Simulation summary

Pt3CuAl2 [P3m1, no. 156]
functional: GGA-PBEsol
volume: 14.5 Å³/atom

BeO (beryllium oxide) [P63/m, no. 176]
functional: r2SCAN meta-GGA
remark: without LO-TO splitting
highest zone-center phonon: 1067 cm-1
experimental value: BeO (bromellite, P63mc): highest zone-centre phonon = 1097 cm⁻¹ (Raman)

InGaSTe [P-3m1, no. 164], under biaxial strain of -1% in the (0001) plane
functional: DFT-LDA
volume: 26.6 Å³/atom

AuBr (gold(I) bromide) [Cmme, no. 67]
functional: DD-RSH-CAM
theoretical band gap: 2.80 eV